Calculated properties

Crystal, System, Method, Remark, Energetically favoured charge state with the Fermi level at the valence-band maximum of single-layer MoS2 [e], Stable charge state with the Fermi level at the conduction band minimum of monolayer MoS2 [e]
oxygen vacancy with added NH near the interface of amorphous Al2O3 on monolayer MoS2, 1.5 Å into the amorphous Al2O3 from interface 1, HSE06+D3(BJ), one site in one model; shallow levels aren't counted, 1, 0.00
near-interface oxygen interstitial in a-SiO2/ML-MoS2, "7.8 Å into the amorphous SiO2 from interface 2, bonded to 1 O + 1 Si at charge 0, bonded to 2 Si at charge -2", HISS, one site in one model; shallow levels aren't counted, 0.00, -2